First-principles data

HSE06//r²SCAN+rVV10 run on initially bare amorphous HfO2, after adsorbing 10.0 HBr per nm², reaction HBr(g) → HBr(surface, split or whole), 1.20 nm² cell (remark: not checked against measurements; a rebuilt layer, which a real surface needn't reach; one patch of a glass that a learned potential made) finished: mean reaction energy (from zero up to this coverage) = -0.90 eV, mean reaction energy (from 7.5 per nm² up to this coverage) = -0.35 eV
r²SCAN+rVV10 run on (111)-oriented bixbyite In2O3 with 5.1 oxygen atoms per nm² of its clean surface exchanged for fluorine at 2 F per O, reaction O(surface) + 2 HF(g) → 2 F(surface) + H2O(g), 1.78 nm² cell (remark: not checked against measurements; a rebuilt layer, which a real surface needn't reach) finished: mean reaction energy (from zero up to this coverage) = -1.75 eV, mean reaction energy (from 3.4 per nm² up to this coverage) = -1.49 eV
rev-vdW-DF2//r²SCAN+rVV10 run on initially bare AlN(10-10), after replacing 2.2 N per nm² by 3 F each, reaction N(surface) + 3 HF(g) → 3 F(surface) + NH3(g), 0.93 nm² cell (remark: not checked against measurements) finished: mean reaction energy (from zero up to this coverage) = -6.13 eV, mean reaction energy (from 1.1 per nm² up to this coverage) = -5.73 eV
RPBE//r²SCAN+rVV10 run on clean NiAl(110) surface after uptake of 8.7 S atoms/nm², reaction H2S(g) → S(surface) + H2(g), 0.92 nm² cell (remark: r2SCAN+rVV10 missed its lab check; a rebuilt layer, which a real surface needn't reach) finished: mean reaction energy (from zero up to this coverage) = -0.85 eV
RPBE//r²SCAN+rVV10 run on O-covered Al(110) at a coverage of 8.9 O atoms/nm², starting from the clean surface, reaction H2O(g) → O(surface) + H2(g), 0.90 nm² cell (remark: r2SCAN+rVV10 missed its lab check; a rebuilt layer, which a real surface needn't reach) finished: mean reaction energy (from zero up to this coverage) = -1.73 eV
r²SCAN+rVV10 run on α-quartz SiO2(0001) with 9.7 geminal silanols per nm², after adsorbing 0.7 HF per nm², reaction HF(g) → HF(surface, split or whole), 1.44 nm² cell (remark: not checked against measurements) finished: mean reaction energy (from zero up to this coverage) = -0.73 eV
r²SCAN+rVV10 run on rearranged OH-terminated amorphous InGaZnO4 with 5.2 OH/nm² replaced by F, reaction OH(surface) + 1/2 F2(g) → F(surface) + 1/2 O2(g) + 1/2 H2(g), 1.16 nm² cell (remark: not checked against measurements; one patch of a glass that a learned potential made) finished: mean reaction energy (from zero up to this coverage) = -0.52 eV
r²SCAN+rVV10 run on N-covered Cu(111) at a coverage of 13.7 N atoms/nm², starting from the clean surface, reaction N(g) → N(surface), 0.66 nm² cell (remark: this method missed its lab check; a rebuilt layer, which a real surface needn't reach) finished: mean reaction energy (from zero up to this coverage) = -3.83 eV
rev-vdW-DF2//r²SCAN+rVV10 run on clean TiN(100) surface after uptake of 8.4 O atoms/nm², reaction H2O(g) → O(surface) + H2(g), 0.71 nm² cell (remark: not checked against measurements; a rebuilt layer, which a real surface needn't reach; the slab may be too thin) finished: mean reaction energy (from zero up to this coverage) = -0.71 eV
rev-vdW-DF2//r²SCAN+rVV10 run on initially bare GaAs(110) surface at HF coverage of 0.7 nm⁻², reaction HF(g) → HF(surface, split or whole), 1.35 nm² cell (remark: r2SCAN+rVV10 missed its lab check on metals) finished: mean reaction energy (from zero up to this coverage) = -0.76 eV
RPBE//r²SCAN+rVV10 run on Br-covered Ag(100) at a coverage of 0.8 Br atoms/nm², starting from the clean surface, reaction Br(g) → Br(surface), 1.33 nm² cell (remark: r2SCAN+rVV10 missed its lab check) finished: mean reaction energy (from zero up to this coverage) = -2.40 eV
rev-vdW-DF2//r²SCAN+rVV10 run on initially bare bixbyite Y2O3(111), after replacing 6.2 O per nm² by 2 Cl each, reaction O(surface) + 2 HCl(g) → 2 Cl(surface) + H2O(g), 1.94 nm² cell (remark: not checked against measurements; a rebuilt layer, which a real surface needn't reach) finished: mean reaction energy (from zero up to this coverage) = -1.99 eV, mean reaction energy (from 4.6 per nm² up to this coverage) = -0.68 eV
rev-vdW-DF2//r²SCAN+rVV10 run on hydroxylated α-Al2O3(0001), with 15.3 bridging OH per nm², after replacing 15.3 OH per nm² by F, reaction OH(surface) + HF(g) → F(surface) + H2O(g), 1.37 nm² cell (remark: not checked against measurements) finished: mean reaction energy (from zero up to this coverage) = -0.43 eV, mean reaction energy (from 10.2 per nm² up to this coverage) = -0.27 eV
r²SCAN+rVV10 run on clean RuAl(110) surface after uptake of 12.0 Cl atoms/nm², reaction 1/2 Cl2(g) → Cl(surface), 1.00 nm² cell (remark: this method missed its lab check; a rebuilt layer, which a real surface needn't reach; r2SCAN+rVV10's magnetism here may be an artefact) finished: mean reaction energy (from zero up to this coverage) = -2.14 eV, mean reaction energy (from 8.0 per nm² up to this coverage) = -1.45 eV
RPBE//r²SCAN+rVV10 run on H-covered Ir(111) at a coverage of 15.7 H atoms/nm², starting from the clean surface, reaction 1/2 H2(g) → H(surface), 0.76 nm² cell (remark: r2SCAN+rVV10 missed its lab check) finished: mean reaction energy (from zero up to this coverage) = -0.20 eV, mean reaction energy (from 11.8 per nm² up to this coverage) = -0.01 eV
RPBE//r²SCAN+rVV10 run on bare 2×1-reconstructed diamond(100), dimers symmetric, following fluorine adsorption to 4.0 × 10¹⁴ cm⁻², reaction HF(g) → F(surface) + 1/2 H2(g), 1.01 nm² cell (remark: r2SCAN+rVV10 missed its lab check on metals; r2SCAN+rVV10's magnetism here may be an artefact) finished: mean reaction energy (from zero up to this coverage) = -0.80 eV